First-principles data

| Formula | Symmetry | Method | Result |
|---|---|---|---|
| gadolinium niobate | C2/c, monoclinic | Boltzmann equation in the hybrid HSE06 | fractional contribution of the wave-like channel to κ_ph at T = 300 K (BTE, HSE06 force constants) 9.56 %; average fractional linewidth Γ/ω at T = 300 K from the HSE06 phonon BTE 2.59 % |
| Sr2GaN | Pnma, orthorhombic | Boltzmann equation in the hybrid HSE06 | fractional contribution of the wave-like channel to κ_ph at T = 300 K (BTE, HSE06 force constants) 8.01 %; mean relative phonon linewidth at 300 K (HSE06) 2.1 % |